Simulation summary

[HSE06] Ni6InP in R-3m: size of the largest magnetic moment inside any nickel atomic sphere = 0.97 μB